Simulation summary

- amorphous InGaZnO4 of low density (5.53 g/cm³), In atom (bonded to 5 O; to 6 O without the defect; 2.50 Å from the defect) at an O vacancy (charge +2; the missing O was bonded to 2 In and 1 Ga; nearest metals In at 2.4 Å, In at 2.5 Å, Ga at 2.9 Å, Ga at 3.0 Å and Zn at 3.1 Å): HSE06 on r2SCAN geometries (remark: such values missed their lab check, which had only other elements; a learned potential made the glass) ¹¹⁵In nuclear quadrupole coupling constant (C_Q) 387 MHz